crystal & case & theory & remark & nuclear quadrupole coupling constant C_Q of ¹⁷O [MHz] \\
\hline
low-density non-crystalline InGaZnO4 (mass density 5.24 g/cm³) & O atom (bonded to 2 Ga and 1 Zn at 1.84 to 1.92 Å), melt-quench model no. 6, without defects & HSE06 on r2SCAN geometries & such values missed their lab check; a learned potential made the glass & 4.50 \\